DFT results

| crystal | case | method | remark | result |
|---|---|---|---|---|
| bare Ru(0001) slab | surface Ru atom (bonded to H and 9 Ru; level with the adsorbate-free surface's top heavy atom; one of 2 alike) beside reacted SiH2(NMe2)2 (split into C4H13N2Si (on Ru) and H (on Ru)), adsorption density 0.99 nm⁻² | r2SCAN+rVV10 | other products may be lower | length of the Ru–H bond 1.92 Å; shortest Ru–Ru bond length 2.57 Å; maximum Ru–Ru bond length 2.73 Å |
| clean RuAl(110) surface | surface Ru atom (bonded to H, 6 Al and 4 Ru, and to C of the adsorbate; 0.1 Å above the adsorbate-free surface's top heavy atom) beside intact adsorbed C2H4, adsorption density 1.00 nm⁻² | r2SCAN+rVV10 | - | length of the Ru–H bond 1.96 Å; smallest bond length d(Ru–Al) 2.55 Å; Ru-Al bond length (max) 2.64 Å; shortest Ru–Ru bond length 2.88 Å; maximum Ru–Ru bond length 3.04 Å; Ru(surface)-C(adsorbate) bond distance 2.39 Å |